HSE06 with spin–orbit coupling gives Cd4NaP3 (R-3m) a ni at 300 K of 9e+12 per cm³. r2SCAN with spin–orbit coupling gives BK2NaP2 (C2/m) a ni at 900 K of 6.9e+14 per cm³. HSE06 with spin–orbit coupling gives GePtS3 (C2/m) a ni at 900 K of 2.3e+14 per cm³. HSE06 with spin–orbit coupling gives AgCuIn2Se4 (I-4) a ni at 600 K of 7.9e+15 per cm³.